DFT results

Compound; System; Method; Remark; Barrier to permeation (highest point of the easiest path through the glass, relative to the free gas) [eV]; Barrier to diffusion (highest point of the easiest path through the glass, relative to the lowest site) [eV]
SiO2 (amorphous, densified); one H2O molecule, at one cell's bottleneck, in a ring of 10 Si and 10 O atoms, centred 2.01 Å from the nearest atom of the undisturbed glass, closest contact H to O 1.87 Å; rev-vdW-DF2 on r2SCAN+rVV10 geometries; "not checked against measurements; the glass is a bond-switching model; a lower path may be missing"; 0.87; 1.36